TaHf2S2Se4 [Cm] by PBEsol+SOC => density of states N(E) averaged over approximately EF ± 0.2 eV 0.404 states/eV per atom
Co8Fe2Nb [No. 12] by PBEsol => mean distance between the cobalt site and the 12 closest atoms 2.496 angstrom
TaNbSe [Imma] by r²SCAN+D3(BJ) => density ρ 10.45 g cm⁻³, mean nearest-neighbor separation 2.713 angstrom, a-axis lattice constant 4.771 angstrom, unit cell dimension b 4.773 angstrom, c 19.70 angstrom
Cu2Ag2Pt3 [No. 107] by PBEsol => density of states N(E) averaged over approximately EF ± 0.2 eV 0.669 states/eV per atom
Ac2O3 [P-3m1], -1% biaxial strain in the (0001) plane by PBEsol => CBM effective mass 0.31 m_0
FeNbTi3 [No. 12] by MACE-MPA-0 (machine-learned potential) => compression modulus 142 GPa
PbSnZnSe3 [I4mm], at 3 GPa by PBEsol (remark: doubtful: the average over energy may be far from the value at the Fermi level itself, and can even change the other way) => density of states N(E) averaged over approximately EF ± 0.2 eV 0.147 states/eV per atom
IrFe4 [No. 87], +2.4% biaxial strain in the (100) plane by PBEsol => magnetic moment 2.11 μB per atom
Al2Cr3NbC2 [No. 156], -2% biaxial strain in the (0001) plane by PBEsol => energy relative to the unstrained structure 11.47 meV/atom, mean biaxial stress (tension positive) -8.001 GPa
Ga2SbAs [P-6m2] by r²SCAN => density ρ 6.459 g cm⁻³, mean nearest-neighbor separation 2.693 angstrom, a-axis lattice constant 3.835 angstrom, c 20.36 angstrom, average Ga-site bond length (first coordination sphere) 2.826 angstrom
Ga2PtLa [No. 65], -3% biaxial strain in the (010) plane by rMS-RPBEl => density of states N(E) averaged over approximately EF ± 0.2 eV 0.527 states/eV per atom, energy relative to the unstrained structure 22.88 meV/atom, mean biaxial stress (tension positive) -5.915 GPa
ZnSnSSe [No. 156], +3% biaxial strain in the (0001) plane, other dimensions held by TASK (remark: doubtful) => CBM effective mass 0.22 m_0